Computed values

At the HSE06 hybrid DFT level, NaLi3Po4Se4S4 [C222] (remark: doubtful: it includes the strain energy of another functional's geometry) shows an energy of mixing ΔE$_{mix}$ (reference states: NaPoSeS and LiPoSeS, both in space group I$\bar{4}$m2) of 0.626 meV/atom.